DFT results

- V4GaTe8 [F-43m]: GGA-PBEsol net magnetization 0.38 Bohr magnetons per atom
- Mg5ZnO6 [Cmmm], at 2.5 GPa: PET-OMat-S (machine-learned potential) volume per atom 9.6 Å³/atom
- Cd3SnSe3Te [Pmmm]: rev-vdW-DF2 calculated VBM–CBM gap 0.00 eV
- Gd2LiGe2Si [Pnnm]: PBE+U E_form -0.65 eV atom⁻¹